| Compound | Space group | System | Functional | Remark | Result |
|---|---|---|---|---|---|
| ScTi2Al4 | I4/mmm, no. 139 | neutral H at an interstitial site (H_i), calculated in a cell of 28 atoms | PBEsol | - | average DOS within approximately ±0.4 eV of the Fermi level 0.821 states/eV per atom |
| TaMoS3Te | P2/m, no. 10 | ultrathin sheet, 1-layer | rVV10 | - | formation enthalpy -0.72 eV/atom |
| Ba2CaBiO6 | R-3, no. 148 | (11-20)-oriented surface, 12.3 Å thick | PBEsol | - | surface energy per unit area 0.85 J m⁻² |
| LaVOSe2 | C2/m | Co substituting for V (12-fold site), 1 in 6 | HSE06 | - | average DOS within approximately ±0.4 eV of the Fermi level 0.080 states/eV per atom; spin polarisation in the vicinity of the Fermi level 15.10 %; total spin moment m_s of the cell 13.33 μ_B; max. atomic spin moment m_s 2.611 μ_B |
| AuNiBi2 | P-3m1, no. 164 | neutral antisite Bi on the Ni sublattice (Bi_Ni), 36-atom supercell, elemental reference states | mBEEF | doubtful: it includes the strain energy of another functional's geometry | defect formation energy 1.45 eV |
| NaSr3RuO6 | R-3c, no. 167 | neutral Na vacancy (V_Na), calculated in a cell of 44 atoms | PBEsol | not the ground state; doubtful: two programs disagree under PBEsol | total spin moment m_s of the cell 11 μ_B |
| Hf3Ge3N8 | C2 | Ga substituting for Ge (site 1 of 2), 1 in 6 | r2SCAN | - | length of lattice vector a 9.677 Å; unit-cell edge length b 7.484 Å; length of lattice vector c 6.690 Å; avg. dopant–NN distance (4 neighbors) 2.014 Å; atomic volume change ΔΩ/Ω_0 0.701 % |
| D03 Fe3Ga | - | Au atom occupying a Fe lattice site (Au_Fe) (next to 4 Fe and 4 Ga), 1 of 24 replaced | r2SCAN | - | ΔE_sub 0.10 eV |
| ordered Ga0.25Al0.75P0.5As0.5 | Amm2, no. 38 | neutral As vacancy (V_As), calculated in a cell of 32 atoms | HSE06 | - | computed maximum gap around the Fermi energy 0.868 eV; computed energy gap between occupied and unoccupied states 0.268 eV; total spin moment m_s of the cell 1 μ_B; max. atomic spin moment m_s 0.079 μ_B |
| HfZrCGe | P-6m2, no. 187 | neutral Ge vacancy (V_Ge) (next to 6 Zr), 32-atom supercell, elemental reference states | HSE06 | doubtful: it includes the strain energy of another functional's geometry | defect formation energy 2.33 eV |
| δ-WN | P-6m2, no. 187 | - | rSCAN | - | average DOS within approximately ±0.4 eV of the Fermi level 0.523 states/eV per atom |
| MgC2 | P42/mnm, no. 136 | (100)-oriented surface, 11.8 Å thick | r2SCAN+rVV10 | - | E_vac − E_CBM 4.14 eV |
| La2Pd4As3Te | P-4m2, no. 115 | - | rev-vdW-DF2 | doubtful: it includes the strain energy of another functional's geometry | formation enthalpy -0.82 eV/atom |
| C14 Mg2Lu | P63/mmc | - | PBEsol | without LO-TO splitting | ω_max(Γ) 348 1/cm |
| Pb3SSeTe | C2/m, no. 12 | - | HISS | - | computed band gap E_g 0.86 eV |
| Cd4HgSSe4 | Imm2 | - | BLYP | doubtful: it includes the strain energy of another functional's geometry | formation enthalpy -0.60 eV/atom |
| Sr3PdCu | - | slab cut parallel to the (010) plane, around 8 Å in thickness, indices relative to the ordered structure's axes, outermost Sr exchanged for Ca | PBEsol | - | electron work function 2.96 eV |
| Nb3B2 | P4/mbm, no. 127 | - | SCAN | - | average DOS within approximately ±0.4 eV of the Fermi level 0.293 states/eV per atom |
| ordered Cs0.5Rb0.5NaS | P4mm, no. 99 | neutral S vacancy (V_S) (site 1 of 2), calculated in a cell of 48 atoms | r2SCAN | - | computed maximum gap around the Fermi energy 2.058 eV; computed energy gap between occupied and unoccupied states 1.190 eV |
| SnPb5O8 | P2/m, no. 10 | - | SevenNet-0 (machine-learned potential) | - | arithmetic mean of the Voigt and Reuss shear moduli 17.83 GPa; Hill Young's modulus E_H 45.44 GPa; highest Γ-point phonon frequency of the simulation cell 534.5 1/cm; mixing energy relative to Pb3O4 and Sn3O4 in the Pbam structure -98.53 meV atom⁻¹; Poisson's ratio from the Hill-averaged bulk and shear moduli 0.274; v_L (polycrystal) 2.574 km s⁻¹ |
| Au4FBr3 | Cmm2, no. 35 | Pt atom occupying an Au lattice site (Pt_Au) (next to 2 Br), 1 of 16 replaced | r2SCAN+D3(BJ) | - | length of lattice vector a 5.799 Å; unit-cell edge length b 5.894 Å; length of lattice vector c 11.31 Å; avg. dopant–NN distance (2 neighbors) 2.433 Å; atomic volume change ΔΩ/Ω_0 -1.401 % |
| TiCu2Ag2Al | Amm2, no. 38 | - | PBEsol | - | formation enthalpy -0.12 eV/atom |
| Ti2NbCo6Al3 | Pmm2, no. 25 | - | PBEsol | - | average DOS within approximately ±0.4 eV of the Fermi level 0.757 states/eV per atom |
| Hf4CN3 | P4/mmm | neutral N-on-C antisite, 32-atom cell, from the pure elements | r2SCAN+rVV10 | - | defect formation energy -1.47 eV |
| BaBe2N2 | I4/mcm, no. 140 | (101)-oriented surface, 4.7 Å thick | PBEsol | - | VBM depth below vacuum 2.86 eV |
| TaV4Mo5 | P4/mmm | - | PBEsol | - | formation enthalpy -0.12 eV/atom |
| Pb5STe2Se2 | Imm2 | - | BLYP | - | atomic volume 35.2 Å³ per atom |
| RbTlO | C2/m, no. 12 | (110)-oriented surface, 10.6 Å thick | HISS+SOC | doubtful: it includes the strain energy of another functional's geometry | surface energy per unit area 0.22 J m⁻² |
| Au4In3Sn3 | P3m1 | - | rev-vdW-DF2 | doubtful: it includes the strain energy of another functional's geometry | formation enthalpy -0.19 eV/atom |
| Ti2Te3 | R-3, no. 148 | neutral Ti vacancy (V_Ti) (8-fold site), 30-atom host supercell, Te-rich regime | MS0 | doubtful: it includes the strain energy of another functional's geometry | defect formation energy -0.86 eV |
| MnRh2Ga4 | P4/mmm | neutral Ga-on-Rh antisite (site 1 of 2), 28-atom cell, from the pure elements | MACE-MPA-0 (machine-learned potential) | - | defect formation energy 1.66 eV |
| MgYPt2 | - | slab cut parallel to the (110) plane, ~7 Å thick, outermost Mg replaced by Al | HSE06 | - | computed band gap E_g 0.00 eV |